{"compound": "reduced-density amorphous InGaZnO4 (ρ = 4.75 g cm⁻³)", "system": "In atom (with a share of the trapped electrons; neighbours O at 2.16, 2.19 and 2.30 Å; nearest metal In at 2.90 Å; 3.25 Å from the defect) at an O vacancy holding one H (charge -1; as H on metal; the missing O was bonded to 2 In and 1 Ga; nearest metals Ga at 1.8 Å, In at 2.2 Å, Zn at 2.7 Å, Ga at 3.0 Å and In at 3.2 Å)", "method": "HSE06 ΔSCF on r²SCAN geometries", "remark": "not checked against measurements; a learned potential made the glass; it may ionize in a larger cell; metals trap two of the electrons, and in HSE06 such forms are almost never as stable as charge +1; without the cell's charged background, about 0.2 eV higher per unit of positive charge", "In 3d core-level binding energy shift relative to the In average in the defect-free film [eV]": -0.75}